1. NH2/NH-terminated β-Si3N4(0001) (6.0 NH2/nm², 6.0 NH/nm²), etch step (*N)2SnF2 + HF(g) + H2O(g) → (*N)SnF3···*NH + H2O(g) (HF adding across the Sn-N back bond, with H2O as the proton's relay; once the site has reacted with 1 HF; Sn in place of the reacting Si atom; the site also has a dative bond to *NH2), 1.50 nm² cell: HSE06-D3(BJ)//r2SCAN+rVV10 calculated band gap of the thin slab before the reaction step, including surface states 4.42 eV, pre-reaction highest occupied energy level of the slab with respect to vacuum -5.31 eV, lowest unoccupied level of the slab relative to the vacuum level before reaction -0.89 eV, calculated band gap of the thin slab at the transition state, including surface states 4.48 eV, calculated E_g (thin slab with surface states, after the step, any gaseous product desorbed) 4.61 eV, slab HOMO energy vs. vacuum after reaction, with any gas-phase product removed -5.59 eV
2. gas-phase reaction AlH2(SMe) → AlH2 + SMe: CCSD(T)//PBE0-D3(BJ) (remark: not checked against measurements) bond dissociation enthalpy, ΔH_298 378.4 kJ mol⁻¹
3. hydroxylated monoclinic HfO2 (-111) facet with 2.3 terminal OH and 2.3 μ-OH groups per nm², F atom (bonded to C; one of 5 alike) of intact adsorbed hexafluoroacetylacetone (enol), coverage 0.76 per nm²: r2SCAN on r2SCAN+rVV10 geometries (remark: at best metastable, as a reacted form is lower; a bond of the surface opens) F Bader charge (ground state) -0.66 e, q_Bader(F) with the core hole (hole charge included) 0.07 e, Bader electrons gained by the adsorbate upon core-hole creation (overestimates the charge transfer) 0.17, range of initial-state F 1s core-level shifts among like atoms (max − min) 0.14 eV
4. Al(CH3CH(CH2)CH3)3Cl* on Al-terminated RuAl(100): rev-vdW-DF2 (remark: this method missed its lab check) formation energy taking Al(s), CH4(g), HCl(g) and H2(g) as the reference states 4.27 eV
5. diamond-cubic germanium, H_i-H_i, at the measured lattice, charge 0, Cs symmetry, local vibrational mode: the highest of 4, mainly a stretch of H-H: DFT (PBEsol) (remark: the cell may be too small) harmonic wavenumber for a supercell of 64 lattice sites with single-k-point sampling 3687 cm^-1
6. tantalum hemicarbide (Ta2C) (P-3m1, No. 164), vacancy-mediated Mo diffusion, on Ta's site, paired with a vacancy of Ta: RPBE on r2SCAN geometries (remark: the same calculation in r2SCAN missed its lab check) E_a for diffusion at constant c_v 3.04 eV
7. BHBr2 adsorbate on Mo(110): detailed balance with unit sticking on optB88-vdW//rev-vdW-DF2 (remark: the same calculation in rev-vdW-DF2 missed its lab check on binding energies; some starts fell apart, so it may be short-lived) log10(k_des/s⁻¹) at 200 °C -11.1, log10(k_des/s⁻¹) at 300 °C -6.2, log10(k_des/s⁻¹) at 400 °C -2.8
8. adsorbed iridium cluster of 3 atoms on clean AlN(10-10), unreacted with the surface: DFT (PBEsol) (remark: the same calculation in r2SCAN+rVV10 missed its lab check) energy of the heaped or upright form less the flat-lying form 1.51 eV
9. a-InGaZnO4 (low density, 5.53 g/cc), O atom (bonded to 1 In, 2 Ga and 1 Zn; 2.92 Å from the defect) at interstitial H (charge +1; as a hydroxyl; nearest metals Zn at 2.5 Å, Ga at 2.5 Å, Zn at 2.5 Å, Ga at 2.7 Å and Zn at 3.0 Å): LAK on r2SCAN geometries (remark: such values missed their lab check; a learned potential made the glass; the sign means little, as η is near 1) NQCC C_Q for ¹⁷O 1.96 MHz
10. NH2 on H-terminated diamond(100)-(2×1), one H per dimer atom, coverage 0.99 per nm², intact: ωB97M-V//r2SCAN+rVV10 (remark: not checked against measurements) E_ads (negative for stable adsorption) -0.14 eV
11. the reaction CH2NH2* → CH2* + NH2* on Si-terminated C54-TiSi2(111): harmonic transition-state theory on r2SCAN+rVV10//rev-vdW-DF2 (remark: the same calculation in rev-vdW-DF2 missed its lab check on barriers) log₁₀ of the forward rate constant k_f (s⁻¹) at 200 °C 0.8, log₁₀ of the forward rate constant k_f (s⁻¹) at 300 °C 3.0, log₁₀ of the forward rate constant k_f (s⁻¹) at 400 °C 4.6, lg(k_rev/s⁻¹) at 300 °C, site-normalised, unit coverages -3.3
12. gas-phase dissociative electron attachment e⁻ + Hmmp → CH3OCHC(CH3)2OH + H⁻, parent molecule: 1-methoxy-2-methyl-2-propanol: ωB97M-V//ωB97X-D3(BJ) (remark: not checked against measurements) reaction threshold energy from thermochemistry at 0 K 3.30 eV
13. transition state of hydrogen in-diffusion at the (111) surface of palladium, 1.7 H atoms/nm², between its most stable site up to 2.15 Å deep and that 2.15 to 4.3 Å deep: rev-vdW-DF2 maximum displacement of the host atoms 0.10 Å, host-lattice strain energy 0.16 eV
14. 4H-silicon carbide, point defect H_C, 4H polytype, quasi-cubic (k) C site, charge +1, H relaxed off the site: r2SCAN + T-matrix (remark: not checked against measurements; the defect's scattering is probably a little low; a weak resonance can come from the cell's size) phonon frequency at the scattering resonance 3.5 THz
15. quartz (silica) (P3221, No. 154), C_Si-H_i, charge +1, C1 symmetry, local vibrational mode: the highest of 6, mainly a stretch of O-H: r2SCAN meta-GGA proportion of the vibrational mode's kinetic energy localised on the hydrogen of the defect 0.94, modal KE fraction (O neighbour, 0.97 Å from defect H) 0.06, vibration angle of the defect's H atom with respect to the c-axis 76 degrees
16. Ta (Im-3m): r2SCAN+rVV10 cohesive energy E_c 8.30 eV/atom; vs observed: cohesive energy 185 kcal/mol (heat of atomization)
17. SiO2 on Si(001) (model 3), Si vacancy (charge -1; spin moment 1 μB; 4.8 Å into the Si from the interface; nearest its centre are Si at 0.8 Å, Si at 2.1 Å and Si at 2.1 Å) in a stack: PBEsol on HSE06 geometries (remark: atoms' shifts narrowly missed their lab check; one small model of the interface; atoms move off their sites) defect-induced Si 2p BE shift without final-state effects (one atom 3.5 Å from the defect center, higher signed value of the 2 site types there) -0.12 eV, initial-state shift in the 2p binding energy of one silicon atom caused by the defect centered 3.6 Å away -0.22 eV, defect-induced chemical shift of the silicon 2p binding energy (initial state, one atom, lower-valued of 2 environments at 3.7 Å from the defect centre) -0.31 eV, defect-induced Si 2p BE shift without final-state effects (one atom 3.7 Å from the defect center, higher signed value of the 2 site types there) -0.23 eV, defect-induced chemical shift of the silicon 2p binding energy (initial state, one atom, lower-valued of 2 environments at 3.8 Å from the defect centre) -0.41 eV, defect-induced Si 2p BE shift without final-state effects (one atom 3.8 Å from the defect center, higher signed value of the 2 site types there) -0.32 eV
18. the Σ11 (441)/(-2-25)[1-10] asymmetric tilt grain boundary in fcc Ag: r2SCAN meta-GGA (remark: not checked against measurements) Griffith work of fracture of the perfect crystal on the boundary planes 2.11 J/m^2
19. gas-phase reaction ZnMe(NEt2) → Zn(NEt2) + Me: a collision-limit estimate on ωB97M(2)//PBE0-D3(BJ) (remark: not checked against measurements) upper bound on log10(k∞/s⁻¹) at 200 °C -17.8, upper bound on log10(k∞/s⁻¹) at 300 °C -11.5, upper bound on log10(k∞/s⁻¹) at 400 °C -7.1
20. gas-phase dissociative electron attachment e⁻ + RhCp(NCMe) → Rh(NCMe)⁻ + Cp, NCMe: acetonitrile: r2SCAN-D4//ωB97X-D3(BJ) (remark: not checked against measurements; a ground state's spin is unsure) reaction threshold energy from thermochemistry at 0 K 2.21 eV
21. Mo(NH3)F on β-Mo2N(001) with both Mo and N atoms in the terminating layer: rev-vdW-DF2 shortest bond from adsorbate Mo to surface Mo 2.50 Å, minimum adsorbate–surface F–Mo distance 2.14 Å, d(Mo–F) in the adsorbate 2.15 Å, d(Mo–N) in the adsorbate 2.24 Å, largest N-H bond length inside the adsorbate 1.03 Å
22. reaction CF3CO(g) + e⁻ → CF2CO⁺(g) + F⁻(g) + e⁻, parent molecule: trifluoroacetyl radical: CCSD(T)//ωB97X-D3(BJ) (remark: not checked against measurements) reaction threshold energy from thermochemistry at 0 K 9.93 eV
23. zircon-type hafnium silicate, N_O-H_i, charge 0: r2SCAN meta-GGA (remark: such values missed their lab check) Si 2p XPS binding energy shift from the pristine host (initial-state approximation, one atom 1.9 Å away from the defect center) -0.27 eV, O 1s XPS binding energy shift from the pristine host (initial-state approximation, one atom 2.5 Å away from the defect center) 0.02 eV, initial-state chemical shift of the oxygen 1s binding energy with respect to the defect-free host, averaged over 2 atoms 2.6 Å from the defect centre (3rd of 3 environments at that distance in descending order of value) -0.11 eV, mean initial-state O 1s binding energy shift from the pristine crystal for 2 atoms at 2.6 Å from the defect centre, 2nd highest in value of 3 inequivalent sets there -0.03 eV, initial-state O 1s BE shift vs. pristine bulk (one atom at 2.6 Å from the defect center, highest-valued of 3 distinct environments there) 0.15 eV, O 1s XPS binding energy shift from the pristine host (initial-state approximation, one atom 2.7 Å away from the defect center) -0.10 eV
24. In-Ga-Zn oxide (amorphous, 3:1:1 metal atomic ratio), O atom (bonded to 2 In and 1 Zn at 1.96 to 2.22 Å), defect-free, quenched sample 4: LAK on r2SCAN geometries (remark: such values missed their lab check; a learned potential made the glass) NQCC C_Q for ¹⁷O 4.61 MHz
25. fluorinated α-Al2O3(0001), with 15.3 F per nm², reaction Al(CH3)3* → Al vacancy + Al(CH3)3(g) at a top Al atom (originally bonded to 3 O and 3 F), 1.37 nm² cell: HSE06-D3(BJ)//r2SCAN+rVV10 (remark: not checked against measurements) etch product desorption energy 0.76 eV
26. amorphous Al2O3 on amorphous InGaZnO4, O vacancy with added N (charge +3; spin moment 2 μB; 2.2 Å into the amorphous Al2O3 from the interface; nearest its centre are N at 0.0 Å, O at 1.2 Å and Al at 2.0 Å) in a stack: PBEsol on HSE06 geometries (remark: atoms' shifts narrowly missed their lab check; one small model of the interface; includes a wider rearrangement of the stack; atoms move off their sites) initial-state O 1s binding-energy shift caused by the defect (one atom 3.4 Å from the defect's centre, the 4th highest in value of 4 sorts there) 0.42 eV, initial-state O 1s core-level shift (CLS) in binding energy due to the defect for a single atom at 3.4 Å from its centre (3rd highest in value of 4 inequivalent sites there) 0.60 eV, defect-induced initial-state O 1s binding-energy shift for one atom 3.4 Å from the defect center (2nd highest value among 4 site types at that distance) 0.91 eV, defect-induced chemical shift of the oxygen 1s binding energy (initial state, one atom, highest value among 4 environments at 3.4 Å from the defect centre) 1.57 eV
27. pristine (100)-oriented Si0.5Ge0.5 surface with p(2×2)-ordered asymmetric dimers, one impact of a neutral 25 eV Ar atom, incident along the normal, aimed at a point 0.1 Å from the highest Si atom, on a line that passes 0.10 Å from Si 0.9 Å below the top and 1.97 Å from Ge 3.1 Å below the top, slab at 0 K: r2SCAN+rVV10 on r2SCAN geometries (remark: not checked against measurements; one trajectory, not a mean) lasting change in total energy on going from the undisturbed target and free incident particle to the relaxed target plus any departed particles at rest 5.23 eV
28. amorphous In-Ga oxide (In:Ga = 3:1), In atom (bonded to 6 O; 3.60 Å from the defect) at an O vacancy (charge +2; the missing O was bonded to 3 In; nearest metals In at 2.2 Å, In at 2.3 Å, In at 2.3 Å, In at 3.6 Å and In at 3.6 Å): r2SCAN meta-GGA (remark: such values missed their lab check, which had only other elements; a learned potential made the glass) ¹¹⁵In NMR quadrupolar coupling parameter C_Q 183 MHz, electric-field-gradient (EFG) asymmetry η 0.85
29. Ru (0001), bare, (cyclopentadienyl)tris(dimethylamido)hafnium adsorbed on a full inhibitor layer of acetic acid (bound by AcOH → C2H3O2* + ½ H2; 7.6 per nm²), less one molecule per cell,, 1.57 nm² cell: rev-vdW-DF2//r2SCAN+rVV10 (remark: not checked against measurements) molecular adsorption energy (negative if bound) -0.54 eV
30. monoclinic ZrO2, space group P21/c, with Si on 6.25% and Ce on 6.25% of cation sites, stress-free, one quasi-random Zr28Si2Ce2O64 cell: r2SCAN+rVV10 (remark: the monoclinic phase is strongly distorted) β angle 97.9 degrees, volume per cation 35.35 Å³
31. single sulfur vacancy in a freestanding 2H-WS2 monolayer at a biaxial tensile strain of 4%: HSE06 hybrid DFT favored charge state with the Fermi energy at the gap centre 0.00 e, only stable defect charge 0.00 e
32. TaN (P-62m), Cl migration by the interstitial mechanism, at rest Cl takes a site of N and pushes that atom out, in the fastest direction, nearly isotropic, under 1 bar of Cl2, as if the solution stayed dilute and no compound formed: r2SCAN + harmonic transition-state theory (remark: not checked against measurements; the small cell strains the interstitial, raising its energy; the small cell strains the saddle, raising its energy; one saddle of the network is mostly a move of host atoms, with an assumed prefactor; a lower path may have been missed) base-10 logarithm of the permeability in atoms per meter per second at 100 °C -129.3, base-10 logarithm of the permeability in atoms per meter per second at 400 °C -63.7, base-10 logarithm of the permeability in atoms per meter per second at 800 °C -33.2